Simulation summary

At the r2SCAN+rVV10 level, ScGaSb2O6 (space group R3) shows a theoretical density of 4.92 g/cc, an energy above the convex hull of competing phases of 55 meV per atom and a cohesive energy of 5.18 eV per atom.

At the r²SCAN level, In1 Pd3 Se2 Tl1 (space group R-3m) shows a theoretical density of 9.20 g/cc, an energy above the convex hull of competing phases of 63 meV per atom, a cohesive energy of 3.57 eV per atom and a DOS at the Fermi level of 0.37 per eV per atom.